(110) tetragonal TaCo4Al5 surface in #123, 6.0 Å thick film; r2SCAN meta-GGA; work function: 4.69 eV
orthorhombic Mg5Ag2Zn in #55, V_Ag⁰ defect, 32-atom host supercell; r²SCAN+rVV10; density of states within about 0.4 eV of the Fermi level: 0.280 states/eV per atom
V3Ta2NbC6 in P4mm, neutral Ta vacancy (site 2 of 2), 48-atom cell, from the pure elements; r²SCAN+D3(BJ); formation energy: 5.52 eV
delta-WN in P-6m2, Sr substituting for W, 1 in 18; HSE06 hybrid DFT; substitution energy: -0.90 eV
In5Ga2As2Sb5 in R3m, neutral Sb vacancy (site 2 of 5), 42-atom cell, from the pure elements; r²SCAN+D3(BJ)-ATM (remark: doubtful: it includes the strain energy of another functional's geometry); formation energy: 2.93 eV
monoclinic Hf5Ga2C3 in #12, B_C defect (site 2 of 2), 1 of 9 replaced; DFT (PBEsol); substitution energy: 1.33 eV
trigonal TiMo2Se6 in #156; r2SCAN meta-GGA; density of states within about 0.4 eV of the Fermi level: 0.184 states/eV per atom
monoclinic La2AgP2O in #12, Cd_Ag defect, 1 of 6 replaced; DFT (PBEsol); calculated gap between filled and empty levels: 0.000 eV